Calculated properties

## monoclinic C14H16N2S2 (space group #14)
hybrid DFT (HSE06) results
calculated band gap: 4.4 eV

## rhombohedral ordered Sc2Mg0.5Zn0.5Rh (space group #166)
DFT (r2SCAN) results
electrons per atom (filled shells, Sc 3d): 1.9
band centre from the Fermi level (filled shells, Sc 3d): -1.86 eV
electrons per atom (filled shells, Rh 4d): 8.4
band centre from the Fermi level (filled shells, Rh 4d): -2.62 eV
electrons per atom (filled shells, Zn 3d): 9.9
band centre from the Fermi level (filled shells, Zn 3d): -7.41 eV

## tetragonal Na2BaNp2O7 (space group #139)
r2SCAN+U results
formation energy: -2.9 eV per atom

## monoclinic Ca3YHf2As6 (space group #12)
DFT (r2SCAN) results
absorption of a small sphere in water (400 to 700 nm): 18 μm²/μm³
absorption of a small sphere in water (700 to 1350 nm): 5.8 μm²/μm³

## orthorhombic Mg4In3 (space group #71)
DFT (r2SCAN) results
remark: metallic, and in good metals electrons carry most of the heat
bulk over shear modulus: 2.48
longitudinal sound speed: 3.93 km/s
transverse sound speed: 2.01 km/s
mean sound speed: 2.26 km/s
Debye temperature: 237 K
minimum lattice thermal conductivity: 0.55 W/(m K)

## K2HgF5 (space group C2/c)
DFT (r2SCAN) results
energy above hull: 0.0 meV/atom
cohesive energy: 3.01 eV/atom
density: 4.19 g/cm³
formation energy with spin-orbit coupling: -2.197 eV/atom

## orthorhombic Y7Fe2Te2 (space group #44)
DFT (r2SCAN) results
mean Bader basin volume (Y): 20.9 Å³
mean Bader basin volume (Fe): 36.6 Å³
mean Bader basin volume (Te): 40.4 Å³

## tetragonal ScZr2TiO (space group #123)
DFT (r2SCAN) results
electrons per atom (filled shells, Sc 3d): 1.8
band centre from the Fermi level (filled shells, Sc 3d): -1.64 eV
electrons per atom (filled shells, Zr 4d): 3.1
band centre from the Fermi level (filled shells, Zr 4d): -1.49 eV
electrons per atom (filled shells, Ti 3d): 2.7
band centre from the Fermi level (filled shells, Ti 3d): -0.93 eV

## orthorhombic AgReO4 (space group #31)
DFT (r2SCAN) results
distance to the next valence band: 0.21 eV

## W3Se2S4 (space group P-6m2)
r2SCAN + spin-orbit coupling results
r2SCAN gap with the coupling: 0.83 eV

## hexagonal SrCaGe (space group #189)
DFT (r2SCAN) results
electrons per atom (filled shells, Ge 4s): 1.7
band centre from the valence band top (filled shells, Ge 4s): -7.63 eV
electrons per atom (filled shells, Ge 4p): 4.4
band centre from the valence band top (filled shells, Ge 4p): -1.37 eV

## monoclinic Mg8Sn2Bi (space group #12)
DFT (r2SCAN) results
colour CIELAB (L*): 87
colour CIELAB (a*): 1
colour CIELAB (b*): -1
colour CIELAB (C*): 1

## monoclinic C17H15BrO (space group #5)
r2SCAN+rVV10 results
gap slope with pressure: -36.3 meV/GPa
calculated gap slope with log volume: 0.42 eV
calculated least direct gap slope with log volume: 1.30 eV
hydrostatic bulk modulus: 11.6 GPa

## ScCoRhIn (space group F-43m)
DFT (r2SCAN) results
electrons per atom (filled shells, Sc 3d): 1.8
band centre from the Fermi level (filled shells, Sc 3d): -2.06 eV
electrons per atom (filled shells, Co 3d): 7.9
band centre from the Fermi level (filled shells, Co 3d): -1.61 eV
electrons per atom (filled shells, Rh 4d): 8.4
band centre from the Fermi level (filled shells, Rh 4d): -2.32 eV

## monoclinic BaW2O6 (space group #12)
GW (G0W0@r2SCAN) results
calculated least direct gap: 1.78 eV
distance between the two spins' valence tops: 3.42 eV
distance between the two spins' conduction bottoms: 0.22 eV
quasiparticle weight at valence top: 0.71
quasiparticle weight at conduction bottom: 0.73

## monoclinic Y5Sc2 (space group #15)
DFT (r2SCAN) results
mean Bader basin volume (Y): 30.2 Å³
mean Bader basin volume (Sc): 33.5 Å³